Calculated properties

| crystal | space group | case | theory | remark | axial hyperfine parameter b for ¹⁸³W (with A∥ = a + 2b) [MHz] |
|---|---|---|---|---|---|
| GaInO$_{4}$Zn | P2/m | In-site W complexed with the In vacancy, Ga and Zn ordered in rows, charge +2, spin 1, on the In site with 6 O at a mean 2.19 Å and the In site with 6 O at a mean 2.19 Å, about C2 symmetry, nucleus: W with 6 O at 1.80 to 2.07 Å, part of the defect, 5.2 Å from the atom with the most spin | r²SCAN on HSE06 geometries | transition-metal guests' couplings missed their lab check; the isotropic part lacks core polarization; in a test radical the isotropic part was over 25% off the all-electron value | 0.01 |
| 4H-SiC | P63mc | interstitial W, 4H polytype, charge +3, spin 1/2, about Cs symmetry, nucleus: W with 6 C at 1.98 to 2.48 Å and 5 Si at 2.25 to 2.50 Å, part of the defect and with the most spin | DD-PBE0 on HSE06 geometries | transition-metal guests' couplings missed their lab check; the orbital term is left out, and may be large; the isotropic part lacks core polarization | -16.4 |
| monoclinic HfO$_{2}$ | P2$_{1}$/c | W interstitial, charge -3, spin 1/2, about C1 symmetry, nucleus: W with 4 O at 2.09 to 2.23 Å and 6 Hf at 2.57 to 2.75 Å, part of the defect and with the most spin | DD-PBE0 on HSE06 geometries | transition-metal guests' couplings missed their lab check; this charge is never the stable one; the orbital term is left out, and may be large; the isotropic part lacks core polarization | 24.1 |